ordered TiSi0.875Ge0.125 (P2/m), -1.2% uniaxial deformation along [100] by vdW-DF-C09 → calculated electronic band gap 0.00 eV